With DFT-r2SCAN, we obtain for the (12-32) surface of rhombohedral LaGaO3 (R-3c) a γ_surf of 1.2 J/m^2.
With r2SCAN+rVV10, we obtain for tetragonal In3GaSb4 (I-42m) a modulus of elasticity in shear of 25 GPa and a Young's modulus (Y) of 64 GPa.